crystal & system & functional & remark & result \\
\hline
amorphous HfO2 with 6.7 OH per nm² & reaction HfCl4 → HfCl3* + Cl* at a full inhibitor layer of 1-hexyne (bound by BuCCH + OH* → C6H9* + H2O; 5.0 per nm²), less one molecule per cell,, 1.19 nm² cell & r²SCAN+rVV10 & one patch of a glass that a learned potential made & Bader charge of the reacting O atom at the transition state -1.33 e; Bader charge of the reacting Cl atom at the transition state -0.73 e \\
amorphous SiO$_{2}$ surface with an OH density of 4.1 nm⁻² & reaction O-H* + Mo(MeCp)(CO)2(NO) → O-Mo(CO)2(NO)* + MeCpH (Mo(MeCp)(CO)2(NO) = dicarbonyl(methylcyclopentadienyl)(nitrosyl)molybdenum) at a full inhibitor layer of bis(dimethylamino)dimethylsilane (bound by SiMe2(NMe2)2 + H* → SiC4H12N* + C2H7N; 2.1 per nm²), less one molecule per cell,, simulation cell cross-section 1.45 nm² & r²SCAN+rVV10 & an unconfirmed saddle; one patch of a glass that a learned potential made; the reference layer relaxed to a lower form; the slab has a lower form & Bader charge of the reacting O atom at the transition state -1.45 e; Bader charge of the reacting H atom at the transition state 0.61 e; Bader charge of the reacting Mo atom at the transition state 1.62 e; Bader charge of the reacting C atom at the transition state -0.13 e \\
amorphous Al2O3 with 7.2 OH per nm² & reaction O-H* + InCp → O-In* + CpH (InCp = (cyclopentadienyl)indium) at a full inhibitor layer of (dimethylamino)trimethylsilane (bound by SiMe3(NMe2) + H* → SiC3H9* + C2H7N; 2.7 per nm²), 1.11 nm² cell & r²SCAN+rVV10 & one patch of a glass that a learned potential made; the slab has a lower form & Bader charge of the reacting O atom at the transition state -1.59 e; Bader charge of the reacting H atom at the transition state 0.45 e; Bader charge of the reacting In atom at the transition state 0.78 e; Bader charge of the reacting C atom at the transition state -0.25 e \\